The etch step (*Ge)2(*SiH)GeH + NF2(g) → (*Ge)2(*SiH)Ge• + NHF2(g) (NF2• taking H) on (2×1) Si0.5Ge0.5(100) with one hydrogen atom chemisorbed on each atom of the surface dimers (1.22 nm² slab model) was studied in transition-state theory on HSE06-D3(BJ)//r2SCAN+rVV10 with a CCSD(T) cluster correction (remark: this method missed its lab check on barriers; one random arrangement of the alloy; semilocal DFT tends to lower or remove radicals' barriers), where its log10 of the reaction rate per free site in s⁻¹ from the gas phase at 1 Torr and 25 °C equals -5.3, its log10 of the reaction rate per free site in s⁻¹ from the gas phase at 1 Torr and 250 °C equals -2.0, its log10 of the reaction rate per free site in s⁻¹ from the gas phase at 1 Torr and 600 °C equals 0.1 and its log10 of the elementary-step rate constant in s⁻¹ from the adsorbed state at T = 25 °C equals 3.5.

The etch step (*O)2(*SiF)SiF + HF(g) → (*O)(*SiF)SiF2 + *OH (HF breaking the Si-O back bond; O inserted in two of its back bonds) on (2×1)-reconstructed Si(100) surface with each dimer atom capped by a single F (1.18 nm² slab model) was studied in transition-state theory on rev-vdW-DF2//r2SCAN+rVV10 (remark: r2SCAN+rVV10 missed its lab check on barriers), where its log10 of the reaction rate per free site in s⁻¹ from the gas phase at 1 Torr and 25 °C equals -4.4, its log10 of the reaction rate per free site in s⁻¹ from the gas phase at 1 Torr and 250 °C equals -1.4, its log10 of the reaction rate per free site in s⁻¹ from the gas phase at 1 Torr and 600 °C equals 0.2, its log10 of the elementary-step rate constant in s⁻¹ from the adsorbed state at T = 25 °C equals 0.8, its log10 of the elementary-step rate constant in s⁻¹ from the adsorbed state at T = 250 °C equals 5.6 and its log10 of the elementary-step rate constant in s⁻¹ from the adsorbed state at T = 600 °C equals 8.1.

The etch step (*O)3SnF + HF(g) → (*O)2SnF2···*OH (HF adding across the Sn-O back bond; Sn in place of the reacting Si atom) on α-cristobalite SiO2(101) with 4.9 single silanols per nm² (1.63 nm² cell) was studied in transition-state theory on HSE06-D3(BJ)//r2SCAN+rVV10 with a ωB97M-V cluster correction (remark: r2SCAN+rVV10 missed its lab check on barriers), where its log10 of the reaction rate per free site in s⁻¹ from the gas phase at 1 Torr and 250 °C equals 4.4 and its log10 of the reaction rate per free site in s⁻¹ from the gas phase at 1 Torr and 600 °C equals 3.6.

Within transition-state theory on rev-vdW-DF2//r2SCAN+rVV10, the reaction C2H2(g) → C2H2* (addition to dangling bonds; one C atom bonds to each site) at the two atoms of one dimer (bare Ge and bare Ge) on otherwise H-passivated Ge(001)-2×1 surface (lateral cell area of 2.56 nm²) (remark: r2SCAN+rVV10 missed its lab check on barriers) is found to have a log10 of the reaction rate per free site in s⁻¹ from the gas at 1 Torr and 300 °C of 4.3, a log10 of the reaction rate per free site in s⁻¹ from the gas at 1 Torr and 400 °C of 4.1, a log10 of the reaction rate per free site in s⁻¹ from the gas at 1 Torr and 500 °C of 4.0, a log10 k_ads→TS (k in s⁻¹) at 300 °C of 10.3, a log10 k_ads→TS (k in s⁻¹) at 400 °C of 10.5 and a log10 k_ads→TS (k in s⁻¹) at 500 °C of 10.7.

Within transition-state theory on HSE06-D3(BJ)//r2SCAN+rVV10, the etch step (*NH)2(*O)SiF + H2O(g) → (*NH)(*O)SiF(OH) + *NH2 (H2O breaking the Si-N back bond) on amorphous Si2N2O with 1.7 NH2, 3.4 OH and 3.4 NH per nm² (at the Si that starts bonded to F at 1.59, O at 1.64, N at 1.69 and N at 1.71 Å, whose 1.71 Å bond breaks, 1.18 nm² cell) (remark: r2SCAN+rVV10 missed its lab check on barriers; its edge-sharing tetrahedra may be unusually reactive; one patch of a glass that a learned potential made; one site of one small amorphous model; the surface is metastable, as it has a lower form) is found to have a log10 of the reaction rate per free site in s⁻¹ from the gas phase at 1 Torr and 25 °C of -13.6, a log10 of the reaction rate per free site in s⁻¹ from the gas phase at 1 Torr and 250 °C of -7.0, a log10 of the reaction rate per free site in s⁻¹ from the gas phase at 1 Torr and 600 °C of -3.4, a log10 of the elementary-step rate constant in s⁻¹ from the adsorbed state at T = 25 °C of -10.6, a log10 of the elementary-step rate constant in s⁻¹ from the adsorbed state at T = 250 °C of -0.8 and a log10 of the elementary-step rate constant in s⁻¹ from the adsorbed state at T = 600 °C of 4.5.

Within transition-state theory on rev-vdW-DF2//r2SCAN+rVV10, the reaction AsH3(g) → AsH2* + H* (dissociative adsorption) at the two atoms of one dimer (bare Si and bare Si) on clean Si(001)-(2×1) with a subsurface P atom under the reaction site (lateral cell area of 2.36 nm²) (remark: r2SCAN+rVV10 missed its lab check on barriers; a lower path may exist) is found to have a log10 of the reaction rate per free site in s⁻¹ from the gas at 1 Torr and 400 °C of 3.7, a log10 of the reaction rate per free site in s⁻¹ from the gas at 1 Torr and 600 °C of 3.4, a log10 of the reaction rate per free site in s⁻¹ from the gas at 1 Torr and 800 °C of 3.2 and a log10 of the reaction rate per free site in s⁻¹ from the gas at 1 Torr and 1000 °C of 3.1.

Within transition-state theory on HSE06-D3(BJ)//r2SCAN+rVV10, the reaction GeH4(g) → GeH3* + H* (dissociative adsorption) at the two atoms of one dimer (bare Ge and bare Ge) on clean Si0.75Ge0.25(001)-2×1, strained to the lattice of Si (−1.0%) (2.36 nm² cell) (remark: r2SCAN+rVV10 missed its lab check on barriers; one random arrangement of the alloy) is found to have a log10 of the reaction rate per free site in s⁻¹ from the gas at 1 Torr and 400 °C of 1.3, a log10 of the reaction rate per free site in s⁻¹ from the gas at 1 Torr and 600 °C of 1.8, a log10 of the reaction rate per free site in s⁻¹ from the gas at 1 Torr and 800 °C of 2.1, a log10 of the reaction rate per free site in s⁻¹ from the gas at 1 Torr and 1000 °C of 2.4, a log10 k_ads→TS (k in s⁻¹) at 400 °C of 7.1 and a log10 k_ads→TS (k in s⁻¹) at 600 °C of 8.3.

Within transition-state theory on r2SCAN+rVV10, the reaction Si2H6(g) → Si2H5* + H* (dissociative adsorption; Si2H5 goes to the Sn atom and H to the Ge atom) at neighbouring atoms of two dimers in one row (bare Ge and bare Sn) on adsorbate-free Ge(001)-(2×1) (lateral cell area of 2.56 nm²) (remark: this method missed its lab check on barriers) is found to have a log10 of the reaction rate per free site in s⁻¹ from the gas at 1 Torr and 300 °C of 0.3, a log10 of the reaction rate per free site in s⁻¹ from the gas at 1 Torr and 400 °C of 0.5, a log10 of the reaction rate per free site in s⁻¹ from the gas at 1 Torr and 500 °C of 0.6, a log10 k_ads→TS (k in s⁻¹) at 300 °C of 7.0, a log10 k_ads→TS (k in s⁻¹) at 400 °C of 7.7 and a log10 k_ads→TS (k in s⁻¹) at 500 °C of 8.3.

Within transition-state theory on HSE06-D3(BJ)//r2SCAN+rVV10, the ligand transfer F* + SiCl4 → Cl* + SiFCl3, which hands Cl to a top Hf atom (originally bonded to 5 F and 1 O) on amorphous HfO2 (6.7 F nm⁻²) (A = 1.19 nm² per surface cell) (remark: r2SCAN+rVV10 missed its lab check on barriers; one patch of a glass that a learned potential made; the surface is metastable, as it has a lower form) is found to have a log10 of the reaction rate per free site (s⁻¹) from the gas at 1 Torr and 150 °C of -1.8, a log10 of the reaction rate per free site (s⁻¹) from the gas at 1 Torr and 250 °C of -1.4, a log10 of the reaction rate per free site (s⁻¹) from the gas at 1 Torr and 350 °C of -1.0, a log10 k_ads→TS (s⁻¹) at 150 °C, adsorbed state as reactant of 1.3, a log10 k_ads→TS (s⁻¹) at 250 °C, adsorbed state as reactant of 3.3 and a log10 k_ads→TS (s⁻¹) at 350 °C, adsorbed state as reactant of 4.6.

Within transition-state theory on r2SCAN+rVV10, the reaction SiH2(g) + H* → SiH3* (insertion in a surface bond) at a surface C atom at a step's edge on H-covered 4H-SiC(0001) with bilayer steps (2.62 nm² cell) (remark: not checked against measurements; a barrierless path may exist; a structure isn't fully relaxed) is found to have a log10 of the reaction rate per free site in s⁻¹ from the gas at 1 Torr and 1100 °C of 1.3, a log10 of the reaction rate per free site in s⁻¹ from the gas at 1 Torr and 1350 °C of 1.6 and a log10 of the reaction rate per free site in s⁻¹ from the gas at 1 Torr and 1600 °C of 1.8.